| Formula | Space group | System | Theory | Theoretical band gap [eV] |
|---|---|---|---|---|
| CdBaGe | #194 | using the BaAuGe cell parameters | DFT-HSE06 | 0.0 |
| GaMn$_{2}$Ta | #123 | - | DFT-PBEsol | 0.0 |